At the PBE0 level, ordered Mg0.5Cd0.5WO4 (space group P2) shows a computed smallest direct gap of 5.348 eV.
According to HSE06+D3(BJ), a sheet of WSTe has a computed smallest direct gap of 1.836 eV.
At the HSE06@PBE level, C (space group P43212) shows a computed smallest direct gap of 6.866 eV. Experiment gives C (diamond, Fd-3m) a smallest direct gap of 7.4 eV (single crystal, 300 K, type IIa, optical).
At the PBEsol0 level, ordered SrZr0.5Ti0.5O3 (space group P4/mmm) shows a computed smallest direct gap of 4.406 eV.
According to PBEsol, InGaAlP3 (space group P3m1) (biaxially strained by +3% in the (0001) plane) has a computed smallest direct gap of 0.787 eV.
According to mBJ, digold trioxide (Au2O3) (space group Fdd2) has a computed smallest direct gap of 2.065 eV.
According to PBE0@PBE, Pb2AlNbO6 (space group P4/mmm) has a computed smallest direct gap of 3.004 eV.
According to GW (G₀W₀@PBE), ordered InSe0.75S0.25 (space group P3m1) has a computed smallest direct gap of 0.964 eV.